When Pb2MnO2Cl2 [I4/mmm] is calculated with HSE06, the density of states within about 0.2 eV of the Fermi level is 0.049 states/eV per atom, the spin polarisation near the Fermi level is 44.94 % and the largest spin moment on one atom is 4.284 μB.